Simulation summary

Within r²SCAN+rVV10, 1T-phase tungsten(IV) selenide is found to have a computed band gap of 0.0 eV. In experiments on WSe2 (P63/mmc), the band gap is 1.16 eV (single crystal, indirect, photocurrent spectroscopy).
Within rVV10, InSbSTe2 (space group No. 6) is found to have a bulk modulus of 34 GPa.
Within HSE, ScZr4Ru5 (space group No. 123) is found to have a computed band gap of 0.0 eV.
Gold substituting for platinum (6-fold site) in AuBe5-type UPt5 (20% Au doping) was studied in PBEsol+SOC, where its density of states within about 0.4 eV of the Fermi level equals 1.254 states/eV per atom, its net spin moment of the cell equals 0.869 μB, its largest spin moment on one atom equals 0.958 μB and its largest orbital moment on one atom, in size equals 1.536 μB.
Cd5ZnS4Te2 (space group No. 25) was studied in vdW-DF, where its volume equals 29 Å³/atom.
Si substituting for Sb (site 1 of 3) in In2Ga3AlSb6 (space group P-4m2) (1 in 12) was studied in BEEF-vdW, where its substitution energy equals 1.0 eV.
A neutral rhodium monovacancy in Y2Rh3Cu (space group No. 166) (24 atoms per supercell) was studied in vdW-DF2, where its density of states within about 0.4 eV of the Fermi level equals 0.731 states/eV per atom.
Within vdW-DF2, the In4GaP5(100) surface (space group No. 119) (8.2 Å thin film) is found to have an ionization energy of 5.5 eV.
the BaAgSb(100) surface (space group No. 109) (4.7 Å thin film) was studied in GAM (remark: doubtful: it includes the strain energy of another functional's geometry), where its surface energy equals 0.4 J/m2.
Within r²SCAN+SOC, La8As5P (space group No. 82) is found to have an energy of formation of -1.5 eV/atom.
Within vdW-DF3-opt1, arsenic substituting for sulfur in a sheet of HfSn2S2Se4 (1/6 substitution) (remark: doubtful) is found to have a work function of 6.2 eV.
Within N12, the PbSn2Te3(100) surface (space group No. 71) (4.5 Å thin film) (remark: doubtful: it includes the strain energy of another functional's geometry) is found to have a surface energy of 0.1 J/m2.
Within TM, the MgAuBiTe3(010) surface (space group No. 11) (8.8 Å thin film) (remark: doubtful: it includes the strain energy of another functional's geometry) is found to have a surface energy of 0.2 J/m2.
Copper substituting for palladium (8-fold site) in BaPd5 (space group No. 191) (1/30 substitution) was studied in GAM (remark: doubtful: it includes the strain energy of another functional's geometry), where its substitution energy equals 0.1 eV.
Cd6Hg2PS7 (space group No. 35) (middle impurity pair) was studied in GGA-PBEsol, where its interaction energy of the pair (negative for attraction) equals 0.020 eV.
the Pd3Au4Cu(010) surface (space group No. 12) (6.0 Å thin film) was studied in r²SCAN, where its surface energy equals 1.4 J/m2.
Within r²SCAN, the CsRbO2Cl(010) surface (space group No. 8) (9.7 Å thin film) (remark: doubtful: the reference from which the result counts may be unsound) is found to have a surface energy of 0.1 J/m2.
Within HSE, Sr4Ru2CoNiSi4 (space group I-42m) is found to have a volume of 24 Å³/atom.
the Mg3Au2Ag2(0001) surface (space group No. 166) (6.7 Å thin film) was studied in r²SCAN, where its mean distance to the nearest neighbour equals 2.658 Å, its distance between the film's outermost nuclei equals 5.280 Å and its shortest distance between two atoms equals 2.640 Å.
Within DFT-LDA, a neutral phosphorus monovacancy in LaPSe (space group No. 62) (24-atom cell, μi = μi(pure element)) (remark: doubtful: it includes the strain energy of another functional's geometry) is found to have a defect formation energy of 1.5 eV.
Sulfur substituting for oxygen in double perovskite Ba2LiOsO6 (4.17% S doping) was studied in r²SCAN, where its lattice constant a equals 8.183 Å, its mean distance from the doped site to its nearest neighbour equals 2.265 Å and its change in volume per atom equals 3.395 %.
Within rMS-RPBEl, the Hg2ZnS3(010) surface (space group No. 36) (7.0 Å thin film) is found to have a computed smallest direct gap of 1.361 eV.
Neutral interstitial strontium in Sr2Mg5In3 (space group No. 115) (30-atom cell, μi = μi(pure element)) was studied in r²SCAN (remark: doubtful), where its defect formation energy equals 0.1 eV.
A (110) thin film of Ca5PdAu4 (ca. 8 Å thick, outermost gold exchanged for lithium) was studied in optPBE-vdW, where its work function equals 3.3 eV.
Within DD-RSH-CAM, Tl2Cr2PbO8 (space group No. 166) is found to have a computed widest gap near the Fermi level of 3.948 eV and a computed gap between filled and empty levels of 3.948 eV.
Within r²SCAN, the Zr4CuGa(101) surface (space group No. 124) (8.1 Å thin film) is found to have a mean distance to the nearest neighbour of 2.721 Å, a distance between the film's outermost nuclei of 6.720 Å and a shortest distance between two atoms of 2.531 Å.
Within GGA-PBEsol, the PuRu2Si2(100) surface (space group No. 139) (4.1 Å thin film) is found to have a mean distance to the nearest neighbour of 2.476 Å, a distance between the film's outermost nuclei of 2.296 Å and a shortest distance between two atoms of 2.349 Å.
Within HSE, Ta2TiW3Mo10 (space group No. 47) (remark: doubtful: it includes the strain energy of another functional's geometry) is found to have an energy of formation of -0.1 eV/atom.
Within GGA-PBEsol, a neutral germanium-on-tin antisite in Sn2Si4C5Ge (space group No. 3) (24-atom cell, μi = μi(pure element)) is found to have a defect formation energy of -0.8 eV.
The (10-10) surface of MgScGa (space group P63/mmc) (8.2 Å film) was studied in GGA-PBEsol, where its work function equals 3.8 eV.
A neutral K vacancy in KInO2 (space group R-3m) (28-atom cell) was studied in optB86b-vdW, where its net spin moment of the cell equals 1 μB and its largest spin moment on one atom equals 0.081 μB.
Lead substituting for silver (5-fold site) in disilver dichromate (space group No. 2) (1/8 substitution) was studied in HSE (remark: doubtful), where its computed widest gap near the Fermi level equals 1.740 eV.